| compound | space group | method | mean Co-site bond distance (CN = 10) [angstrom] |
|---|---|---|---|
| monoclinic Co<sub>2</sub>PtNiSi<sub>4</sub> | Pm | DFT (r2SCAN) | 2.477 |
| monoclinic Co<sub>2</sub>Ni<sub>2</sub>GeSi<sub>3</sub> | Pm | DFT-PBEsol | 2.478 |